Q: What does RPBE give for interstitial H at the Σ5 (310)[001] symmetric tilt grain boundary in θ-CuAl2 (solute coverage of 1.1 nm⁻²) (remark: not checked against measurements; may include another fault beside the boundary; the solute's site lies off the boundary plane)?
A: The ΔE_seg, most stable site, referenced to the like site in bulk CuAl2 (negative for binding) is 0.04 eV.